Calculated properties

Within PET-OMat-S (machine-learned potential), rhombohedral AlCo7Nb3Ti (R3m) is found to have a volume of 12.9 Å³/atom. Within PBEsol, Ba2UCuS6 (Fm-3m) is found to have a lowest optical phonon at the zone centre (negative if imaginary) of -72.17 cm⁻¹.